DFT results

| compound | space group | system | method | remark | result |
|---|---|---|---|---|---|
| amorphous InGaZnO4 (cooled at 270 K/ps) | - | 14 non-hydroxyl O atoms (those within 4 Å of the defect) at interstitial H (charge +1; as a hydroxyl; nearest metals Ga at 2.4 Å, In at 2.6 Å, In at 2.8 Å, Zn at 2.9 Å and Ga at 3.1 Å) | r²SCAN | not checked against measurements; a learned potential made the glass; without the cell's charged background, about 0.2 eV higher per unit of positive charge | average initial-state O 1s core-level binding energy shift relative to the same atoms in the defect-free structure 0.14 eV |
| HfO₂/GaN(0001) interface | - | Ga atom (bonded to 1 O at 1.89 Å and 3 N at 1.94 to 1.97 Å; 0.8 Å into the GaN from the interface at the Ga face (0001) of GaN) in a stack | HSE | one small model of the interface | ground-state IAO charge of Ga 0.92 e |
| AlN(10-10), with one NH2 on each top Al and one H on each top N | - | band of the bend of NH bonded to three Al (the lower in wavenumber of 2 such; one mode per cell) at the reacting site before the step N-H* + Hf(NEtMe)4 → N-Hf(NEtMe)3* + HNEtMe, 0.9 nm² cell | GGA-PBEsol | not checked against measurements | out-of-plane IR intensity per cell 0.1 km/mol |
| gas-phase DEA channel Mo(CO)₂ + e⁻ → Mo(CO)⁻ + CO | - | - | B2GP-PLYP-D3(BJ)//ωB97X-D3(BJ) | not checked against measurements; a ground state's spin is unsure | 0 K thermochemical threshold energy 1.38 eV |
| Si–Ge bond cleavage by aqueous OH⁻ in Si(OSiH₃)₃-GeH₃ (a cluster model of SiGe beneath its native oxide) | - | associative attack at 1 molar etchant, with 3 more water molecules included explicitly | B3LYP-D4/C-PCM | this method missed its lab check; ωB97M-V's barriers for Ge and SiGe are far above those from measured etch rates | free energy rise between the two structures that determine the ωB97M-V barrier (25 °C) 58.7 kJ mol⁻¹ |
| m-ZrO₂ | - | complex of the H interstitial and a C atom occupying an O lattice site (Hᵢ–C_O), C1-symmetric defect at the 4-fold O site, q = -1 | PBEsol at r2SCAN's lattice | the structure may be metastable in r2SCAN | C–H bond length at the defect 1.119 Å |
| β-Si3N4 | P63/m | C on N's site next to P on Si's site, charge -1, spin 1/2, on the N site with 3 Si at a mean 1.74 Å, about Cs symmetry, nucleus: Si with 4 N at 1.68 to 1.74 Å, 3.0 Å from the atom with the most spin, mean of 2 alike | r2SCAN on HSE06 geometries | this charge is never the stable one | ∫(ρ↑ − ρ↓) dV over the atom's Voronoi cell 0.045 electrons |
| wurtzite Ga0.75Sc0.25N with Y on 12.5% of the cation sites | - | stress-free, one quasi-random Ga30Sc12Y6N48 cell | r2SCAN+rVV10 | - | mean Z*⊥(N), perpendicular to c -2.86 e; mean Z*zz of N (z ∥ c) -3.04 e |
| gaseous ScF | - | name: scandium monofluoride | r2SCAN-D4//ωB97X-D3(BJ) | - | electronic energy difference (triplet minus singlet) 0.00 eV |
| hydroxylated monoclinic HfO2(-111), with 2.3 terminal OH and 2.3 bridging OH per nm² | - | C atom (in C8H25N4Sn; bonded to 3 H and N; one of 8 alike) of reacted Sn(NMe2)4 (turned into C8H25N4Sn (with H from the slab, on Hf and O)), coverage 0.76 per nm² | HSE06 ΔSCF on r2SCAN+rVV10 geometries | its lab check passed, but had no case like this; other products may be lower | C 1s binding energy (referenced to the vacuum level of the adsorbate-free surface, calibrated to one measured line) 290.62 eV |
| FeCl2(10-14) | - | reaction Fe* + 2 Cl* + CO(g) → Fe vacancy + FeCl2(CO)(g) at a top Fe atom (originally bonded to 5 Cl), 1.50 nm² cell | HSE06-D3(BJ)//r2SCAN+rVV10 | not checked against measurements; includes a rearrangement of the surface; the vacancy's form may be peculiar to r2SCAN+rVV10 | total reaction energy per atom removed 2.95 eV |
| TiCu₂P | No. 141 | r2SCAN-optimized geometry | HSE | - | vF (Fermi-surface average) 4.20 ×10⁵ m/s |
| RhCl(CO)₂ adsorbed on Rh(111) with a precoverage of 7.9 CO nm⁻² | - | slab area 1.01 × 10⁻¹⁴ cm² per cell | rev-vdW-DF2 | an adsorbed state may be short-lived | adsorbate net charge from Bader charge analysis -0.03 e; adsorbate-induced work function change -0.48 eV; ω_max of the adsorbate (harmonic) 2061 cm^-1 |
| w-AlN:B with B at 4.17% of cation sites | - | (0001) film, +1% epitaxial strain, one Al₄₆B₂N₄₈ SQS supercell | r2SCAN+rVV10 | not checked against measurements | a-axis length 3.113 Å; unit-cell edge c 4.911 Å |
| gaseous MoOF4 | - | name: tetrafluorooxomolybdenum | ωB97M-V without VV10//ωB97X-D3(BJ) | - | net dipole moment 0.24 D |
| adsorbate-free Ru (0001) facet | - | Cl atom (bonded to 3 Ru of the surface) of adsorbed atomic Cl, θ = 0.99 nm⁻² | r2SCAN ΔSCF on r2SCAN+rVV10 geometries | not checked against measurements | Cl 2p3/2 binding energy shift relative to Cl bonded to H in gas-phase HCl (work function of the adsorbate-free surface added) -3.49 eV; initial-state component of the Cl 2p3/2 binding energy shift with respect to Cl bound to H in gaseous HCl, vacuum-referenced by adding the adsorbate-free surface's work function 1.03 eV; core-hole screening part of the Cl 2p3/2 CLS relative to Cl bonded to H in an isolated HCl molecule, with the pre-adsorption surface work function added to the binding energy -4.52 eV |